formula, space group, system, theory, remark, result
Al2InAsPSb, C2, -, PBEsol, doubtful, hole mass (harmonic mean over directions) 0.161 m_e
zirconium aluminum selenide ZrAlSe, P4/nmm, -, optPBE-vdW, without LO-TO splitting, top optical phonon 359 cm⁻¹
Ga2SeS, P3m1, under uniaxial strain of +0.5% in the [1-100] direction, r²SCAN+D3(BJ), -, mean transverse strain -0.117 %
lithium tetrathioantimonate, P-43m, (001)-plane biaxial strain: -0.5%, r²SCAN, -, static permittivity 6.5